Calculated properties

1. Rb2Na (P63/mmc), (10-12) surface: r²SCAN+rVV10 electron work function 2.17 eV